## Cl2KTl (space group I4/mmm, No. 139)
DD-r2SCANH with spin-orbit coupling results
calculated electronic band gap: 4.72 eV